First-principles data

With r²SCAN, we obtain for an O atom (bonded to 2 In and 1 Ga; 2.89 Å from the defect) at an O vacancy holding one H (charge +1; as H on metal; the missing O was bonded to 2 In and 2 Zn; nearest metals Zn at 1.9 Å, In at 2.0 Å, Zn at 2.3 Å, In at 2.4 Å and Ga at 3.4 Å) in a-InGaZnO4 cooled at a rate of 3 × 10¹² K/s (remark: such values missed their lab check; a learned potential made the glass) a ¹⁷O C_Q of 3.26 MHz and a quadrupole asymmetry parameter η of 0.35. Calculations on As-substituted InGaZnO4 (R3m, 11.1% of the Ga sublattice, 1.4×10²¹ cm⁻³) (crystal with Ga and Zn in separate layers, periodic array of neutral dopants, at the undoped r2SCAN lattice, a competing form, site symmetry 1) with r²SCAN (remark: not checked against measurements) yield an energy relative to the preferred form with site symmetry m of 0.11 eV, an average bond length around As of 2.156 angstrom, a shortest As nearest-neighbor distance of 1.820 angstrom, a largest first-shell As–neighbor separation of 3.131 angstrom and an As off-centering distance of 0.23 angstrom. With r2SCAN-D4//ωB97X-D3(BJ), we obtain for the gas-phase reaction MoO2(acac)2 + cyclo[NHSiH2NHSiH2] → MoO(cyclo[NSiH2NHSiH2])(acac)2(OH) (second reactant: a molecular model of a silazane ring of two Si; surface modeled: silicon nitride; acac: acetylacetonate) (remark: not checked against measurements; a structure keeps a stray imaginary mode) an enthalpy of the singlet transition state relative to the separated reactants at 298 K of 103.2 kJ mol⁻¹. With optB88-vdW//rev-vdW-DF2, we obtain for C2H4/Ir(100) (remark: the same calculation in rev-vdW-DF2 missed its lab check) an adsorption energy E_ads (negative = bound) of -1.63 eV and a formation energy ΔEf with respect to gaseous CH4 and H2 of 0.69 eV. Calculations on a gallium atom occupying a tantalum lattice site in Ta5N6 (space group P63/mcm, no. 193) (energetically preferred site among the inequivalent ones) with RPBE on r2SCAN geometries (remark: not checked against measurements) yield a dissolution energy of Ga with elemental bulk Ga and Ta as reference states of 1.97 eV. With RPBE on r2SCAN geometries, we obtain for migration of the lithium interstitial in Ti (space group P63/mmc, no. 194) (remark: not checked against measurements; a lower path may be missing; activation energies built on it missed their lab check) a migration barrier Em (∥ [001]) of 0.14 eV and an upper bound on the 3D migration barrier of 0.38 eV. With PBEsol on rescaled r2SCAN geometries, we obtain for S bound to the Co vacancy in CoSi (space group P213, no. 198) (remark: not checked against measurements; the small cell strains the interstitial, raising its energy) a base-10 logarithm of the number of vacancies per host atom needed to bind half of the sulfur atoms at 100 °C of -46.8, a base-10 logarithm of the number of vacancies per host atom needed to bind half of the sulfur atoms at 400 °C of -26.3 and a base-10 logarithm of the number of vacancies per host atom needed to bind half of the sulfur atoms at 800 °C of -16.7. With ωB97M-V//ωB97X-D3(BJ), we obtain for the product complex of the gas-phase abstraction Ti(N(CH3)2)3Cp + OH → Ti(CH3NCH2)(N(CH3)2)2Cp + H2O (doublet) (remark: not checked against measurements) an enthalpy relative to the separated reactants at 298 K of -207.4 kJ mol⁻¹. With detailed balance with unit sticking on optB88-vdW//rev-vdW-DF2, we obtain for Hf(N(CH3)2)3Cp adsorbed on Si-terminated HfSi(210) (axes b < c < a) (remark: the same calculation in rev-vdW-DF2 missed its lab check on binding energies) a log10 of the rate constant for desorption in s⁻¹ at 200 °C of 2.7, a log10 of the rate constant for desorption in s⁻¹ at 300 °C of 5.8 and a log10 of the rate constant for desorption in s⁻¹ at 400 °C of 8.0. Calculations on the recoil ejection of Hf from the surface of rearranged form of bare monoclinic HfO2(001), then modified (O replaced by S: 11.4 per nm²) (kick along the outward normal to the Hf atom, which has 2 Hf-O and 5 Hf-S bonds to the surface and lies 1.36 Å below the highest atom, 1.06 nm² cell at 0 K, one trajectory after a recoil of 21.3 eV, the departing fragment being the kicked atoms with any ligands that hung on them, less any that have broken away) with r2SCAN molecular dynamics yield a vertical rise of the escaping fragment at 10.59 fs of 0.50 angstrom, a vertical rise of the escaping fragment at 22.62 fs of 1.04 angstrom, a vertical rise of the escaping fragment at 35.52 fs of 1.58 angstrom, a vertical rise of the escaping fragment at 46.81 fs of 2.02 angstrom, a vertical rise of the escaping fragment at 61.08 fs of 2.56 angstrom and a vertical rise of the escaping fragment at 73.75 fs of 3.00 angstrom. Calculations on Hf0.5Zr0.5O2:Sc,Mo (12.5 and 6.25 cat%, respectively) in the monoclinic P21/c phase (fully relaxed, single Hf13Zr13Sc4Mo2O64 SQS) with r2SCAN+rVV10 (remark: not checked against measurements) yield an energy relative to the polar o-phase (Pca2_1) of -41.1 meV per formula unit. With HSE06 ΔSCF on r2SCAN+rVV10 geometries, we obtain for a Sr atom (bonded to 10 C, and to 3 O of the surface) of intact adsorbed SrCp2 on α-cristobalite SiO2(101) with 4.9 single silanols per nm² (coverage 0.61 per nm²) (remark: its lab check passed, but had no case like this; its calibration, in a metal, may not carry over) a Sr 3d5/2 core-level binding energy (CLBE, from the surface's pre-adsorption vacuum level, aligned to one measured peak) of 138.37 eV. With binary-encounter-Bethe (BEB) theory on G0W0 levels//ωB97X-D3(BJ), we obtain for gaseous W(CO)3(NH3) (name: amminetricarbonyltungsten) (remark: not checked against measurements) a Maxwellian EII rate coefficient at kT_e = 2 eV of 1.9e-15 m³/s, a Maxwellian EII rate coefficient at kT_e = 3 eV of 9.2e-15 m³/s, a Maxwellian EII rate coefficient at kT_e = 5 eV of 4e-14 m³/s and a Maxwellian EII rate coefficient at kT_e = 10 eV of 1.6e-13 m³/s. Calculations on Se on Si's site next to Zn on Si's site in diamond cubic Si (space group Fd-3m) (in its lowest form at each charge) with HSE06 yield a lowest eigenvalue of the elastic dipole tensor in charge state 0 (positive for lattice expansion) of 3.4 eV, a second-largest principal component of the elastic dipole tensor for charge state 0 (positive if the defect expands the lattice) of 4.3 eV and a maximum eigenvalue of the elastic dipole tensor Pij for q = 0 (positive = expansive) of 4.3 eV. Calculations on a strontium atom occupying a silicon lattice site in zinc-blende Ge0.5Si0.5 (ordered host, q = 0, Sr relaxes off-site to an interstitial-like position next to a vacancy, n_def = 1 × 10²⁰ cm⁻³) with r2SCAN + T-matrix and Boltzmann transport (remark: this method missed its lab check; rough, as its electronic state depends on the k-points; the real, disordered material conducts heat much less well; rough, as an atom is too loosely held to be harmonic; sensitive to a small gap between the defect's levels) yield a mean phonon-defect scattering rate at 0.5 THz (force-constant perturbation only) of 0.11 ns⁻¹, a mean phonon-defect scattering rate at 1 THz (force-constant perturbation only) of 93 ns⁻¹, a mean phonon-defect scattering rate at 1.5 THz (force-constant perturbation only) of 10 ns⁻¹, a mean phonon-defect scattering rate at 2 THz (force-constant perturbation only) of 110 ns⁻¹, a mean phonon-defect scattering rate at 3 THz (force-constant perturbation only) of 150 ns⁻¹ and a mean phonon-defect scattering rate at 4 THz (force-constant perturbation only) of 110 ns⁻¹. With r²SCAN, we obtain for MgZnO2 (Pmc21) with Si on 3.12% of the Mg sites (6.6×10²⁰ cm⁻³) (ordered alloy, periodic array of neutral dopants, at the undoped r2SCAN lattice, no spin-orbit coupling) (remark: the same calculation in HSE06 missed its lab check; the Fermi level is uncertain) a Fermi energy measured from the top of the valence band of 3.648 eV and an increase in the optical absorption threshold energy of 1.003 eV.